When tetragonal Pb2HfTiO6 (space group P4mm) is calculated with DFT (PBEsol) (remark: doubtful), the mean electron effective mass is 0.47 m_e.

When thenardite (anhydrous sodium sulfate) ((001)-plane biaxial strain: +1.5%) is calculated with DFT (PBEsol), the mean electron effective mass is 0.53 m_e.

When orthorhombic titanium orthosilicate (space group Cmmm) is calculated with WC, the mean electron effective mass is 0.82 m_e.

When Ga2AlSbAs2 (space group I-4m2) is calculated with r2SCAN meta-GGA, the mean electron effective mass is 0.07 m_e.

When trigonal ordered AlP0.5As0.5 (space group P3m1) (+1% axial strain in the [0001] direction) is calculated with r2SCAN+D3(BJ), the mean electron effective mass is 0.32 m_e.

We ran optB88-vdW on tetragonal SrCaZr2O6 (space group P4/mmm) and found that its mean electron effective mass is 0.52 m_e.

When monoclinic BaPbN2C2S2Cl2 (space group Pm) (-2.4% axial strain in the [010] direction) is calculated with DFT-LDA, the mean electron effective mass is 0.83 m_e.

When trigonal ordered MoS1.25Se0.75 (space group P3m1) ((0001)-plane biaxial strain: +1%) is calculated with DFT-LDA (remark: doubtful: the gap is so narrow that the bands may be inverted), the mean electron effective mass is 0.62 m_e.

We ran DFT (PBEsol) on orthorhombic ordered Ge0.5Si0.5O2 (space group Cmmm) (under 3 GPa pressure) and found that its mean electron effective mass is 0.36 m_e.

When orthorhombic Mg3GeO4 (space group Cmmm) is calculated with PBE+D3(BJ), the mean electron effective mass is 0.57 m_e.

We ran r2SCAN meta-GGA on monoclinic ordered Mg0.5Zn0.5Se (space group Cm) ((100)-plane biaxial strain: +0.8%) and found that its mean electron effective mass is 0.18 m_e.

When monoclinic Y2ZrO5 (space group C2/c) is calculated with DFT (PBE), the mean electron effective mass is 2.44 m_e.

We ran DFT (PBEsol) on monoclinic In2GaB3N6 (space group Cm) and found that its mean electron effective mass is 0.33 m_e.

We ran DFT (PBEsol) on monoclinic Hf3GeO8 (space group P2/m) (under 3 GPa pressure) and found that its mean electron effective mass is 0.54 m_e.

We ran mBJ on double perovskite Cs2KInF6 ([110], [001] shear strain component = +1.5%) and found that its mean electron effective mass is 0.87 m_e.

We ran r2SCAN meta-GGA on Y5Al3N8 (space group C2/m) and found that its mean electron effective mass is 0.34 m_e.